Simulation summary

Task: estimate the LDA result for Cr12Sn3Si in Fm-3 (remark: doubtful: it includes the strain energy of another functional's geometry).
Answer: formation energy referenced to the Pm-3n phases of Cr3Si and Cr3Sn 0.812 meV per atom

Task: estimate the OFR2 result for Cr12SnSi3 in Fm-3 (remark: doubtful: it includes the strain energy of another functional's geometry).
Answer: formation energy referenced to the Pm-3n phases of Cr3Si and Cr3Sn 8.921 meV per atom